DFT results

compound	symmetry	system	functional	minimum Rh–As interatomic distance in charge state +2 [angstrom]	off-center displacement of Rh (charge state +2) [angstrom]	minimum Rh–As interatomic distance in charge state +1 [angstrom]	off-center displacement of Rh (charge state +1) [angstrom]	minimum Rh–As interatomic distance in charge state 0 [angstrom]	off-center displacement of Rh (charge state 0) [angstrom]
luzonite AlGa3As4	P-43m	Rh-for-Al substitution, an ordered alloy	HSE	2.37	0.02	2.38	0.10	2.37	0.30